Computed values

We ran r²SCAN on BaY₄O₆ in Cmcm, no. 63 and found that its ΔEf is -3.33 eV per atom.

We ran r²SCAN on Co₂P in P6̄, no. 174 and found that its ΔEf is -0.40 eV per atom. When Co2P (Pnma) is measured, the formation enthalpy is -196 kJ/mol, or -0.677 eV/atom (298 K).

We ran r²SCAN on Th₂MgGa₂ in P4/mbm, no. 127 and found that its ΔEf is -0.53 eV per atom.

We ran r²SCAN on Ca₂AlTiSi₂O₉F in P1, no. 1 and found that its ΔEf is -3.38 eV per atom.

When double perovskite Ca2FeWO6 in P21/c is calculated with r2SCANh, the ΔEf is -2.69 eV per atom.

When PbTe₃ in P2₁/m, no. 11 is calculated with optB86b-vdW, the ΔEf is -0.09 eV per atom.

When Nb₈Rh₂₃Ag in P4/mmm, no. 123 is calculated with r²SCAN, the ΔEf is -0.53 eV per atom.

We ran r2SCAN+U on Cu₄Mo₅O₁₇ in P1̄, no. 2 and found that its ΔEf is -1.60 eV per atom.

We ran r2SCAN+U on LiScCr₂O₈ in I4̄m2, no. 119 and found that its ΔEf is -2.23 eV per atom.

When Ti₈C₃N₂ in C2/m, no. 12 is calculated with GGA-PBEsol, the ΔEf is -1.15 eV per atom.

We ran r2SCAN+U on Sr₁₆Co₇InNb₈O₄₈ in Fm3̄m, no. 225 and found that its ΔEf is -2.81 eV per atom.

We ran r²SCAN on Sc₃TaN₄ in Cmmm, no. 65 and found that its ΔEf is -2.00 eV per atom.

When Sc₃SbSe₂ in Immm, no. 71 is calculated with r²SCAN, the ΔEf is -1.56 eV per atom.

When Hf₃Co in Cmcm, no. 63 is calculated with GGA-PBEsol, the ΔEf is -0.23 eV per atom.

We ran r²SCAN on Cu₃₂H in Pm3̄m, no. 221 (spin-restricted) and found that its ΔEf is 0.01 eV per atom.

When zinc-blende HgTe is calculated with r2SCANh, the ΔEf is -0.24 eV per atom. As measured, HgTe (F-43m) has a formation enthalpy of -33.9 kJ/mol, or -0.176 eV/atom (298 K).